Simulation summary

Compound & Symmetry & Case & Functional & Result \\
\hline
Cu$_2$AgAu & #225 & 197Au Mössbauer spectroscopy & DFT-r2SCAN & Au quadrupole splitting 0.00 mm/s \\
Sr2CuAtO6 & C2/m & - & DFT-r2SCAN & net magnetization 0.0 μB per atom \\
La$_3$CuSnS$_7$ & #173 & - & DFT-r2SCAN & average La Bader charge 1.95 e; average Cu Bader charge 0.40 e; average Sn Bader charge 1.60 e; average S Bader charge -1.12 e \\
AgZn3F8 & Cm & - & DFT-r2SCAN & net magnetization 0.1 μB per atom \\